GaSnCsF$_{6}$ (P1), V$_{F}^{×}$ (site 2 of 6), supercell size: 27 atoms
functional: GGA-PBEsol
net spin moment of the cell: 1 μB

Ga$_{3}$In$_{4}$Ba (P4/mmm), Ga$_{In}^{×}$, supercell size: 32 atoms
functional: HSE06
density of states within about 0.4 eV of the Fermi level: 0.284 states/eV per atom

FeCu8 (I4/mmm), (001) surface, 5.3 Å film
functional: r²SCAN
remark: not the ground state
mean distance to the nearest neighbour: 2.503 Å
distance between the film's outermost nuclei: 3.675 Å
shortest distance between two atoms: 2.489 Å

Ti$_{6}$C$_{2}$O (P4$_{2}$/mnm)
functional: HSEsol
density of states within about 0.4 eV of the Fermi level: 0.363 states/eV per atom

Cu$_{2}$Pd$_{4}$ScY (Cmmm)
functional: r²SCAN
volume: 16.1 Å³ per atom

W$_{2}$Ta$_{2}$C$_{3}$Si (C2/m)
functional: HSE06
remark: doubtful: it includes the strain energy of another functional's geometry
formation energy: -0.04 eV per atom

Pd$_{3}$V, (111)-oriented film, roughly 11 angstroms thick
functional: optB88-vdW
density of states within about 0.2 eV of the Fermi level: 1.093 states/eV per atom
spin polarisation near the Fermi level: 61.39 %
largest spin moment on one atom: 1.795 μB

NiPS (P21/c), (100) surface, 11.0 Å film
functional: r2SCAN+rVV10
work function: 5.09 eV